Calculated properties

With HSE06 on r2SCAN geometries, we obtain for an O atom (bonded to 3 Ga and 1 Zn at 1.90 to 2.24 Å) in amorphous Ga-Zn oxide (Ga:Zn = 2:1) (defect-free, quenched sample 3) (remark: such values missed their lab check; a learned potential made the glass) a C_Q(¹⁷O) of 3.82 MHz.

Calculations on the reaction O-GaMe2* + iPrOH → O-GaMe(OiPr)* + CH4 (co-reactant's ligand exchange; following O-H* + GaMe3 → O-GaMe2* + CH4; the grafted Ga is bonded to one O and one OH of the surface) on α-cristobalite SiO2(101) with 4.9 single silanols per nm² (1.63 nm² cell) with r2SCAN+rVV10 yield a lower bound on the imaginary frequency of the transition state of 1224 cm⁻¹.

Calculations on the ligand transfer F* + In(CH3)3 → CH3* + InF(CH3)2, which hands CH3 to a top Hf atom (originally bonded to 5 F and 3 O) on fluorinated monoclinic HfO2(-111), with 18.3 F per nm² (1.31 nm² cell) with RPBE//r2SCAN+rVV10 (remark: r2SCAN+rVV10 missed its lab check on barriers; a barrierless path may exist; a lower path may exist; a more strongly bound state lies off this path; the starting site has a lower form; the surface is metastable, as it has a lower form) yield an overall activation energy with desorption included, taken as the largest climb from any state to a later one of 1.66 eV.

Calculations on SiH₂Cl₂ on GaN(10-10) where each outermost Ga holds one NH₂ and each outermost N holds one H (molecularly adsorbed at 1.01 per nm²) with ωB97M-V//r2SCAN+rVV10 (remark: not checked against measurements) yield an energy of adsorption, negative when adsorption is favorable of -1.20 eV.

With optB88-vdW//rev-vdW-DF2, we obtain for the reaction Ti(CH3)2Cp2* → Ti(CH3)Cp2* + CH3* on Si-terminated C54-TiSi2(111) precovered with 13.2 H per nm² (1.82 nm² of surface per periodic cell) (remark: the same calculation in rev-vdW-DF2 missed its lab check on clean surfaces' barriers; the surface itself rearranges; the layer rearranges into a lower form than its reference; the layer has a lower arrangement that the search missed; counts from the reactant's rearranged layer; the top may be too high, as its layer is in a higher form than the reactant's; the search may have missed a lower arrangement of the layer; may include a further rebuilding of the surface; only an estimate, as no saddle converged) a forward barrier E_a,fwd, referenced to the adsorbed reactant of 0.96 eV.

With harmonic transition-state theory on rev-vdW-DF2, we obtain for H₂O(ads) → OH(ads) + H(ads) on Ru(0001) at a PF₃ precoverage of 2.9 nm⁻² (1.02 nm² of surface per periodic cell) (remark: this method missed its lab check on clean surfaces' barriers) a log10 of the forward rate coefficient in s⁻¹ at 200 °C of 4.6, a log10 of the forward rate coefficient in s⁻¹ at 300 °C of 5.9, a log10 of the forward rate coefficient in s⁻¹ at 400 °C of 6.9 and a log10 of the reverse rate constant in s⁻¹ at 300 °C, per site at unit coverages of 2.5.

With r2SCAN meta-GGA, we obtain for a Zn atom (bonded to 4 O; 3.87 Å from the defect) at interstitial H (charge -1; as a hydroxyl; nearest metals Zn at 2.6 Å, Zn at 2.7 Å, In at 2.7 Å, Ga at 3.0 Å and Zn at 3.2 Å) in amorphous indium gallium zinc oxide with an atomic ratio of In:Ga:Zn = 2:1:2 (remark: not checked against measurements; a learned potential made the glass; it may ionize in a larger cell; metals trap two of the electrons, and in HSE06 such forms are almost never as stable as charge +1; includes a lasting rearrangement of the glass; without the cell's charged background, about 0.2 eV higher per unit of positive charge; with the core hole its sign may differ) an initial-state Zn 1s core-level binding energy shift relative to the Zn average in the defect-free film of -0.10 eV and an initial-state contribution to the Zn 1s binding energy shift, referenced to the same atom with no defect present of -0.25 eV.

Calculations on the band of the O-H stretch of OH bonded to Ga and Zn (one mode per cell) at the reacting site after the step O-H* + O-AlCl2* → (O)2AlCl* + HCl (earlier: AlCl3 monomer binds at O-H and loses Cl as HCl) on amorphous InGaZnO₄ surface carrying 6.9 × 10¹⁴ OH/cm² (cell covering 1.2 square nanometres) with r2SCAN+rVV10 (remark: such values missed their lab check in r2SCAN+rVV10; one small patch, and a learned potential made the glass; other bonds also changed, which the equation doesn't show; the product may have lower forms) yield a harmonic frequency ω of 3796 cm⁻¹, an anharmonic wavenumber ν̃_anh (Morse approximation) of 3608 cm⁻¹ and a harmonic vibrational frequency upon H-to-D isotopic substitution of 2764 cm⁻¹.

Calculations on an unsupported (0001) film with a thickness of 0.65 nm, made of Os (space group P6₃/mmc, no. 194) (3 atomic planes, ordered array of 7.7 N adatoms per nm² on the upper surface, at 300 K, current flow in the [1-100] direction) with RPBE on rescaled r2SCAN geometries (remark: not checked against measurements) yield a conductance per unit width in the ballistic limit (Fermi energy shifted by -0.2 eV) of 9.28 G₀/nm, a conductance per unit width in the ballistic limit (Fermi energy shifted by -0.1 eV) of 10.4 G₀/nm, a conductance per unit width in the ballistic limit (Fermi energy shifted by +0.1 eV) of 10.4 G₀/nm and a conductance per unit width in the ballistic limit (Fermi energy shifted by +0.2 eV) of 9.68 G₀/nm.

Calculations on an ordered monolayer of the carboxylic acid C11H5F17O2 (R-COOH → RCOO* + ½ H2, R = 1H,1H,2H,2H-perfluorodecyl) on bare Ti(0001) (3.37 molecules per nm², 1 per cell) with optB88-vdW on rev-vdW-DF2 geometries (remark: not checked against measurements; r2SCAN+rVV10's magnetism here may be an artefact; a carboxylate has bent over, and binds through its carbon too; without spin, though the layer may be magnetic) yield an energy change per molecule on reaction of the gas with the uncoated surface (negative if energy is released) of -6.19 eV.

Calculations on the oxidation of the Al–P bond in the AlP cluster model AlCl₂(H₂O)-PH₂ by H₂O₂ in aqueous solution (stepwise oxidation mechanism, 3 additional explicit waters, etchant concentration 1 mol/L) with ωB97M-V/C-PCM//B3LYP-D4 (remark: this method missed its lab check; the change with temperature is unreliable; probably too high, as this functional overestimates saddles with a long O-O bond; the metal has fewer neighbors than in many solids, so may react far more easily than its film; the metal may hold too few waters; ωB97M-V's barriers on metals are below measured ones) yield a log10(k_Eyring/s⁻¹) per bond at 80 °C with 1 mol/L etchant of 0.6.

Calculations on RuSi (space group Pm-3m) (under a constant hydrostatic pressure of 8 GPa, in tension along [111], other stresses relaxed, stress and strain counted from the hydrostatic state) with r2SCAN meta-GGA (remark: not checked against measurements; approximate; only a few wavevectors were tested) yield a σ_true at first loss of stability (by phonon softening) of 18.2 GPa and a tensile engineering strain at first instability of 8.8 %.

With r2SCAN+rVV10//rev-vdW-DF2, we obtain for the reaction SiFCH3* → SiCH3* + F* on Mo/Si-terminated tetragonal MoSi2(110) (remark: not checked against measurements) a reaction energy for separately adsorbed reactants and products of 0.01 eV.

Calculations on an In atom (with a share of the trapped electrons; neighbours O at 2.07, 2.10 and 2.19 Å; nearest metal In at 2.66 Å; 1.47 Å from the defect) at an O vacancy (charge 0; the missing O was bonded to 3 In; nearest metals In at 1.5 Å, In at 2.3 Å, In at 2.8 Å, In at 3.8 Å and In at 3.9 Å) in amorphous In-Ga-Zn oxide (In:Ga:Zn = 4:1:1) with r2SCAN ΔSCF (remark: not checked against measurements; a learned potential made the glass; includes a lasting rearrangement of the glass) yield an In 3d BE shift vs. mean In BE of the defect-free film of -0.05 eV.

With rev-vdW-DF2, we obtain for an ordered monolayer of the carboxylic acid C5H10O2 (R-COOH → RCOO* + H*, R = butyl, H* on a surface anion) on bare tetragonal SrTiO3(001), SrO-ended (surface density 4.95 molecules per nm², 3 in each cell) (remark: this kind of calculation missed its lab check; such tilts were far too large) a mean θ_tilt (tail axis to surface normal) of 25 deg.

With r2SCAN meta-GGA, we obtain for an O atom (bonded to 4 In at 2.10 to 2.42 Å) in amorphous indium zinc oxide with an atomic In:Zn ratio of 5:1 (pristine structure from quench run 6) (remark: such values missed their lab check; a learned potential made the glass) a C_Q(¹⁷O) of 3.64 MHz and an electric field gradient asymmetry parameter of 0.75.

Calculations on a substitutional sodium impurity at the zinc site (NaZn) in inverse spinel Zn₂SnO₄ (space group P4₁22, no. 91) (at the 4a Wyckoff position with 6 O nearest neighbours, average distance 2.12 Å) with HSE06 hybrid DFT (remark: a lower state may be missing; a charge may not be stable; not checked against measurements) yield a zero-phonon line energy E_ZPL for capture of an electron by the defect with charge 0 of 2.78 eV, a Franck–Condon shift for electron capture at charge 0 of 1.15 eV, an average phonon energy for electron capture in charge state 0 of 48 meV, a lower bound on the Huang–Rhys factor S for electron capture in charge state 0 of 24.1, a classical barrier for electron capture by multiphonon emission at a center of charge 0 of 0.58 eV and a peak emission energy E_em for electron capture at charge 0 (if radiative) of 1.63 eV.

With r2SCAN meta-GGA, we obtain for Zr (space group P6₃/mmc, no. 194) (sheared along [-12-10] on (10-10), cell otherwise free to relax) a true shear stress at a shear strain of 8.8% of 3.04 GPa, a true shear stress at a shear strain of 9.6% of 2.93 GPa, a true shear stress at a shear strain of 10.5% of 2.65 GPa and a true shear stress at a shear strain of 14% of 1.91 GPa.

With TASK, we obtain for near-interface oxygen vacancy in a-Al₂O₃/a-SiO₂ (0.5 Å deep in a-Al₂O₃, measured from interface 2) (remark: one site in one model; a metastable level in HSE06; includes a wider rearrangement of the stack; the same calculation in HSE06 missed its lab check) a (+1/0) charge transition level above the VBM of amorphous Al₂O₃ of 2.41 eV.

Calculations on a substitutional oxygen impurity at the phosphorus site complexed with a phosphorus antisite on the indium site (OP–PIn) in zinc-blende InP (space group F-43m, no. 216) (charge +1, atom: O with 3 In at 2.17 Å, part of the defect) with r2SCAN meta-GGA yield a net Bader charge on O in the ground state of -1.11 e.

Calculations on La-substituted BaZrO₃ perovskite (2 La replacing Ba, 1 Ba vacancy, 8-f.u. cell) (min-energy config. found, stress = 0, SG Pm, axes a_pc ≤ b_pc ≤ c_pc) with GGA-PBEsol (remark: not checked against measurements; the cell is polar, so this may be a frozen ferroelectric's response; includes local shifts around the defects) yield a point-charge polarization with formal ionic charges of 7.7 μC cm⁻².

With HSE06 hybrid DFT, we obtain for extra C atom at an interstitial site near the amorphous Al₂O₃/amorphous InGaZn₄O₇ interface (1.3 Å into the amorphous Al2O3 from interface 2, bonded to 2 O + 1 Zn at charge +2, bonded to 1 Al + 1 In + 2 O at charge 0) (remark: one site in one model; this method missed its lab check) a C-13 Fermi contact hyperfine constant A_iso of the most spin-polarized atom, charge state +1 of 61.3 MHz.

With r2SCAN+rVV10 with HSE06 band edges, we obtain for the arsenic interstitial (Asᵢ) in orthorhombic Sb₂Se₃ (remark: a lower state may be missing; a charge may not be stable) a (3-/-) CTL above the VBM of 1.27 eV and a (3-/-) CTL below the CBM of 0.15 eV.

Calculations on randomly placed S atoms on N sites in ZrN (space group Fm-3m) (12.0 per 100 lattice sites, or 24% of the N sites) with r2SCAN on PBEsol geometries yield an approximate percentage of the projected density of states at E_F on Zr atoms of 85 %, an approximate percentage of the projected density of states at E_F on N atoms of 12 % and an approximate percentage of the projected density of states at E_F on S atoms of 3 %.